DFT results

Hf2NiZnN (space group P4/nmm), (100) surface, 10.2 Å film | DFT-r2SCAN | mean nearest-neighbor separation 2.315 Å | film thickness measured between the outermost atomic centers 9.357 Å | shortest interatomic distance 2.051 Å
MgAg2SnTe2Se2 (space group Fmm2) | DFT-HSE06 | avg. distance from Se to its 4 NNs 2.635 Å
indium digermanate (In2Ge2O7) (space group Fd-3m), Mn_{Ge}, 1 in every 8 substituted | DFT-r2SCAN | substitutional energy -0.64 eV
LaGa3 (space group C2/m), (100) surface, 10.9 Å film | DFT-HSE06 | density of electronic states g(E) within roughly 0.2 eV on either side of the Fermi level 0.282 states/eV per atom